| compound | space group | system | lab value | theory | remark | result |
|---|---|---|---|---|---|---|
| spinel ZnGa2O4 | Fd-3m | - | - | DD-r²SCANH with spin-orbit coupling | - | bandgap difference (lowest direct − fundamental, DD-r2SCANH) 0.18 eV |
| Bi4Ag3O12 | #204 | (503) facet | - | r²SCAN+rVV10 | - | surface formation energy 1.07 J m⁻² |
| Ga4GeSb2Te | #121 | - | - | HSE06 | - | lattice thermal conductivity along the a axis at 300 K from the Boltzmann transport equation with HSE06 13.48 W/m-K; κL along b at 300 K (BTE, HSE06) 13.48 W/m-K; HSE06 κph(300 K) along the crystallographic c axis from the Peierls–Boltzmann equation 12.01 W/m-K; mean free path above which phonons carry half of the heat at 300 K (Boltzmann transport, HSE06) 127.1 nm; average isotopically pure lattice thermal conductivity at 300 K (BTE, HSE06) 13.28 W/m-K; Γ_4ph/Γ_total of heat-carrying modes (300 K, BTE, HSE06) 10.0 % |
| V2CuCaO7 | #14 | - | - | r²SCAN+U | - | theoretical min. direct gap 2.26 eV |
| ZnCa6Li2 | #69 | (100) facet | - | r²SCAN | - | surface formation energy 0.51 J m⁻² |
| In4CdAs4Se | #160 | - | - | r²SCAN+rVV10 | - | formation energy from the elements -0.42 eV atom⁻¹ |
| SnGeS3 | P21/c | - | density 3.879 g/cm³ (monoclinic, calculated from X-ray cell) | r²SCAN+rVV10 | - | mass density 3.90 g/cm^3; ΔE vs. competing phases -5 meV per atom; cohesive energy Ec 3.80 eV atom⁻¹ |
| AuSb | #194 | - | - | r²SCAN+rVV10 | - | mass density 11.33 g/cm^3; ΔE vs. competing phases 69 meV per atom; cohesive energy Ec 3.28 eV atom⁻¹; density of states at the Fermi level 0.41 per eV per atom |
| Er3Nd2Te6 | #12 | - | - | isotropic Eliashberg theory in r²SCAN | - | superconducting transition temperature from isotropic Eliashberg theory 0.2 K |
| niningerite (magnesium monosulfide) | - | - | - | GW (G0W0 from r²SCAN) | - | theoretical bandgap energy 4.79 eV |
| HgKSb | #194 | - | - | r²SCAN+rVV10 | - | mass density 5.98 g/cm^3; ΔE vs. competing phases -52 meV per atom; cohesive energy Ec 1.92 eV atom⁻¹; density of states at the Fermi level 0.03 per eV per atom |
| AlY3O6 | #36 | - | - | Boltzmann equation in r²SCAN | - | ratio of coherence conductivity κc to total lattice thermal conductivity κL at 300 K (BTE with the r2SCAN functional) 8.00 %; mean phonon Γ/ω at 300 K (r2SCAN BTE) 1.80 % |
| Ru3YB2 | #191 | (10-11) facet | - | r²SCAN | - | surface formation energy 2.36 J m⁻² |
| PdTe5 | #164 | (01-12) facet | - | r²SCAN | - | surface formation energy 0.15 J m⁻² |
| stannite-type HgCu2GeTe4 | - | temperature: 300, grain: 20, mass of: Hg, mass: 9.0 | - | Boltzmann equation in r²SCAN+rVV10, with Hg's mass set to 9 | - | mean fractional linewidth ⟨Γ/ω⟩ at T = 300 K from the phonon BTE (r2SCAN, one element assigned a different mass) 1.65 %; coherence fraction κC/(κP + κC) at 300 K from r2SCAN BTE calculations with one element's mass modified 1.49 %; four-phonon scattering fraction for heat-carrying modes at 300 K from the Boltzmann transport equation with r2SCAN and an altered atomic mass for one element 21.5 %; κ-weighted median phonon MFP at 300 K with mass substitution on one element (Boltzmann transport, r2SCAN meta-GGA) 74.4 nm |
| Ag4Au3 | Immm | - | - | r²SCAN | - | modulus of rigidity (G) 30 GPa; Young's modulus E 82 GPa |
| OsCa2NaO6 | #4 | - | - | r²SCAN | - | magnetization M 0.10 μB/atom |
| Sc2O | I41/amd | (101) surface | - | r²SCAN | - | surface formation energy 1.49 J m⁻² |
| NaY2Te3 | Immm | - | - | r²SCAN+rVV10 | - | bulk modulus 49 GPa |
| NiGd6Te2 | #189 | - | - | Boltzmann equation in r²SCAN | - | ratio of coherence conductivity κc to total lattice thermal conductivity κL at 300 K (BTE with the r2SCAN functional) 5.23 %; mean phonon Γ/ω at 300 K (r2SCAN BTE) 1.16 % |
| IrMgO4 | #13 | (010) facet | - | r²SCAN | - | surface formation energy 0.92 J m⁻² |
| Sc8C3OS4 | #166 | - | - | r²SCAN | - | energy width ΔE of the transparent range above the lowest plasmon resonance 0.26 eV; hyperbolic window width ΔE 0.00 eV; chroma √(a*² + b*²) 5; L* colour parameter 64; a* -5; b* component in CIE L*a*b* color space 0.0 |
| Ti2HfN | #65 | - | - | r²SCAN | - | mass density 8.08 g/cm^3; ΔE vs. competing phases -28 meV per atom; cohesive energy Ec 6.26 eV atom⁻¹; density of states at the Fermi level 0.39 per eV per atom |
| Os4ThB4 | #86 | - | - | Boltzmann equation in r²SCAN | without scattering by electrons; metallic, and in good metals electrons carry most of the heat; the lattice part leaves out scattering by electrons, so may be too high | lattice thermal conductivity anisotropy ratio κ_max/κ_min at 300 K (BTE, r2SCAN) 1.94; worst-direction phonon thermal conductivity kph at 300 K (Boltzmann transport, r2SCAN) 10.73 W/m-K; avg. lattice thermal conductivity (LTC) at 300 K with the r2SCAN meta-GGA 14.1 W/m-K |